Simulation summary

TiWTe$_8$ (P422)
functional: PET-OMat-S (machine-learned potential)
wavenumber of the lowest-lying optical phonon at the Brillouin zone centre (negative if imaginary): 64.44 cm-1

Ba$_3$ZrSn$_2$O$_9$ (P-3m1)
functional: r²SCAN
atomic volume: 14.3 Å³ per atom

W$_2$MoSi$_6$ (C222), +2.4% (100) biaxial strain, out-of-plane dimension fixed
functional: GGA-PBEsol
elastic strain energy: 25.91 meV atom⁻¹
mean in-plane normal stress in the tension-positive convention: 12.36 GPa

L12 Pd$_3$Au (Pm-3m), -1% equibiaxial strain in (110)
functional: GGA-PBEsol
remark: without LO-TO splitting
highest Γ-point phonon frequency: 217 cm-1

Ge$_7$Si (C2/m), +1% equibiaxial strain in (001)
functional: DFT-LDA
theoretical lowest direct bandgap: 0.297 eV

Li3Fe2CoO6 (C2/m)
functional: r²SCAN
maximum site-projected spin moment: 4.100 μ_B

ScZnAlC2 (P-4m2), at 8 GPa
functional: GGA-PBEsol
remark: without LO-TO splitting
highest Γ-point phonon frequency: 601 cm-1

IrPtNi2Si4 (Pm)
functional: LAK
electronic DOS in a window of about ±0.2 eV centered on the Fermi energy: 0.258 states/eV per atom